Simulation summary

compound & symmetry & system & theory & theoretical band gap [eV] & observed \\
\hline
BiNa$_2$Rb & Pmmn, orthorhombic & - & TASK & 1.45 & - \\
HgAu$_2$SiSe$_3$Te & Cm, monoclinic & - & HSE06 & 0.39 & - \\
In$_2$Au$_4$SbBi & Cmme, orthorhombic & - & r²SCAN & 0.00 & - \\
ordered Zr$_{0.5}$Hf$_{0.5}$S$_{1.75}$Se$_{0.25}$ & Cm, monoclinic & - & HSE06 & 1.13 & - \\
ZrO2 & Pbca & - & LDA & 3.71 & ZrO2 (phase not stated): band gap = 5.8 eV (indirect) \\
Co$_6$Hf$_2$C & Fm$\bar{3}$m, cubic & - & HSE06 & 0.00 & - \\
In$_2$Co & Fddd, orthorhombic & at 5 GPa & HSE06 & 0.00 & - \\
Ni$_2$Au$_4$VTa & C222, orthorhombic & - & HSEsol & 0.00 & - \\